crystal & space group & case & functional & surface energy [J/m2] \\
\hline
InZn2AgSr (100) surface & Imm2 & 8.6 Å thin film & PBEsol & 0.83 \\